Calculated properties

When Ru(cyclo[C(CHCH3)CHCHCHCH])(EtCp) adsorbed on Ru/Si-terminated CsCl-type RuSi(110) is calculated with rev-vdW-DF2, the net Bader charge on the adsorbate is -0.45 e, the work function change on adsorption (one adsorbate per 1.7 nm²) is -1.01 eV and the highest harmonic wavenumber of the adsorbate is 3149 cm-1.

We ran r2SCAN+rVV10 on pyridine adsorbed on bare Pt(111) (coverage 0.94 per nm², intact) and found that its net Bader charge on the adsorbate is -0.02 e and its work function change on adsorption is -1.12 eV.

We ran r2SCAN+rVV10 on Cl(ads) on bare MgO(100), atomic adsorption (coverage 0.71 per nm²) and found that its net Bader charge on the adsorbate is -0.52 e, its vacuum level shift on adsorption is 0.52 eV and its magnitude of the adsorbate's Hirshfeld spin moment is 0.45 μB.

When Rh(CO) adsorbed on Al/Rh-terminated RhAl(110) is calculated with rev-vdW-DF2, the net Bader charge on the adsorbate is -0.91 e, the work function change on adsorption (one adsorbate per 1.01 nm²) is 0.11 eV and the highest harmonic wavenumber of the adsorbate is 1957 cm-1.

We ran rev-vdW-DF2 on Al(CH3CH(CH2)CH3)3Cl adsorbed on Al-terminated θ-CuAl2(001) and found that its net Bader charge on the adsorbate is -0.98 e, its work function change on adsorption (one adsorbate per 1.83 nm²) is 0.22 eV and its highest harmonic wavenumber of the adsorbate is 3003 cm-1.

When HNEtMe adsorbed on bare C54-TiSi2(001) (coverage 0.64 per nm², intact) is calculated with r2SCAN+rVV10 (remark: the thin slab distorts; the surface is metastable, as it has a lower form), the net Bader charge on the adsorbate is -0.02 e and the work function change on adsorption is -0.56 eV.

When SiBr$_4$ adsorbed on a bare RuAl(110) slab (coverage 1.00 per nm², intact) is calculated with r2SCAN+rVV10 (remark: at best metastable, as a reacted form is lower in r2SCAN+rVV10), the net Bader charge on the adsorbate is -0.05 e and the work function change on adsorption is -0.74 eV.

We ran r2SCAN+rVV10 on SiH3(NMe2) adsorbed on α-quartz SiO2(0001) with 9.7 geminal silanols per nm² (coverage 0.70 per nm², intact) and found that its net Bader charge on the adsorbate is 0.10 e and its vacuum level shift on adsorption is -0.55 eV.

We ran rev-vdW-DF2 on H$_2$ adsorbed on the Ru(10$\bar{1}$5) surface with 2.4 preadsorbed Cp ligands per nm² (1.69 nm² cell) (remark: the search may have missed a lower arrangement of the layer) and found that its net Bader charge on the adsorbate is -0.11 e, its work function change on adsorption is 0.04 eV and its highest harmonic wavenumber of the adsorbate is 2148 cm-1.

When CHCHCHCH adsorbed on Si-terminated t-MoSi$_2$(112) is calculated with rev-vdW-DF2, the net Bader charge on the adsorbate is -1.55 e, the work function change on adsorption (one adsorbate per 1.24 nm²) is -0.38 eV and the highest harmonic wavenumber of the adsorbate is 3050 cm-1.

When SiC adsorbate on Si-terminated RhSi(011) with the MnP structure (lattice axes b < a < c) is calculated with rev-vdW-DF2 (remark: the surface itself rearranges), the net Bader charge on the adsorbate is -0.99 e, the work function change on adsorption (one adsorbate per 1.58 nm²) is -0.05 eV and the highest harmonic wavenumber of the adsorbate is 953 cm-1.

We ran r2SCAN+rVV10 on C2H6 adsorbed on fluorinated monoclinic HfO2(-111), with 18.3 F per nm² (coverage 0.76 per nm², intact) (remark: the surface is metastable, as it has a lower form) and found that its net Bader charge on the adsorbate is 0.03 e and its vacuum level shift on adsorption is -0.17 eV.